GGA-PBEsol gives scandium orthotantalate (ScTaO4) (Pc, monoclinic) (external pressure of 6 GPa) a longest Sc bond length in the first coordination shell of 2.205 Å and a volume strain ε_V of -3.401 %.
GGA-PBE gives ordered Sc0.8In0.2N (Immm, orthorhombic) (+1.6% (010) biaxial strain) a longest Sc bond length in the first coordination shell of 2.327 Å and a strain perpendicular to the (010) plane of -1.029 %.
GGA-PBE predicts that ScTaGe4 (F222, orthorhombic) (+1.6% axial strain in the [100] direction) has a longest Sc bond length in the first coordination shell of 2.984 Å and a mean lateral strain ε_lat of -0.262 %.
GGA-PBE predicts that AlSc2N3 (Immm, orthorhombic) (+1% axial strain in the [001] direction) has a longest Sc bond length in the first coordination shell of 2.272 Å and a mean lateral strain ε_lat of -0.199 %.
GGA-PBEsol predicts that YSc2InN4 (Cm) (+1.5% uniaxial strain along [100]) has a longest Sc bond length in the first coordination shell of 2.390 Å and a mean lateral strain ε_lat of -0.297 %.
GGA-PBEsol gives YSc2GaN4 (Cm, monoclinic) (external pressure of 16 GPa) a longest Sc bond length in the first coordination shell of 2.289 Å and a volume strain ε_V of -7.322 %.
GGA-PBE predicts that Sc5AlN6 (C2/m, monoclinic) (+2% (001) biaxial strain) has a longest Sc bond length in the first coordination shell of 2.302 Å and a strain perpendicular to the (001) plane of -0.998 %.
r²SCAN predicts that Ge2Sc2S2Te3 (Cm, monoclinic) (external pressure of 3 GPa) has a longest Sc bond length in the first coordination shell of 2.970 Å and a volume strain ε_V of -6.086 %.